Q: What does r2SCAN meta-GGA give for a disordered solid solution of Cd$_{0.125}$Zn$_{0.875}$GeP$_{2}$ in I$\bar{4}$2d?
A: The volume is 20.2 A^3/atom.

Q: What does r2SCAN+U give for WMo$_{2}$O$_{6}$ in P4$_{2}$/mnm?
A: The volume is 11.9 A^3/atom.